First-principles data

When the (100) surface of AgCu6 in Immm (6.6 Å film) is calculated with HSE06 hybrid DFT, the theoretical bandgap is 0.00 eV.
When Au_Co (site 5 of 5) in Cu5Co5Ru2 in #156 (20% Au) is calculated with GGA-PBEsol, the DOS near EF (about ±0.4 eV) is 0.857 states/eV per atom, the spin polarisation near the Fermi level is -19.35 %, the cell spin magnetic moment is 5.241 μB and the highest spin moment of any atom is 1.661 μB.
We ran HSE06 hybrid DFT on Al_Ni in Ni2HfSi2 in #139 (1 in 10) and found that its DOS near EF (about ±0.4 eV) is 0.291 states/eV per atom.
We ran vdW-DF2 on the (010) surface of Ag2TeS3 in Cc (17.0 Å film) and found that its electron affinity is 4.00 eV.
We ran rVV10 on an atomically thin sheet of RhTeBr in #12 (2 layers) and found that its cleavage energy is 0.43 J/m2.
We ran HSE06 hybrid DFT on Sn2Pb3S3Se2 in #107 and found that its theoretical bandgap is 0.45 eV.
We ran HSE06 hybrid DFT on NiRuMo in #11 (remark: doubtful: it includes the strain energy of another functional's geometry) and found that its ΔEf is 0.03 eV atom⁻¹.
When Se_S in Zr2S in #164 (1 in 9) is calculated with GFN1-xTB (tight binding), the DOS near EF (about ±0.4 eV) is 4.131 states/eV per atom.
When Sn_As in lautite (CuAsS) (1 in 16) is calculated with r2SCAN meta-GGA, the energy of substitution is -0.09 eV.
We ran HLE17 on ordered KMgAs0.5Sb0.5 in #99 (remark: doubtful) and found that its mh* (harmonic average over directions) is 0.720 m₀.
We ran GGA-PBEsol on Ru2Mn2ScLuSi4 in #21 and found that its V/N is 15.2 Å^3/atom.
We ran PET-OMat-S (machine-learned potential) on V_Pt[0] in Cu6Pt in #139 (35-atom cell, Pt-rich) and found that its ΔEf is 1.35 eV.